First-principles data

Compound; Symmetry; Functional; Calculated energy band gap [eV]
BaCaNI; R-3m, rhombohedral; HSE06 hybrid DFT; 2.57
calcium scandate; Pnma, orthorhombic; HSE06 hybrid DFT; 5.22
CuGa2AsS2; I-4m2, tetragonal; r2SCAN+rVV10; 0.41
ScGaO3; C2/m; PBE0; 6.06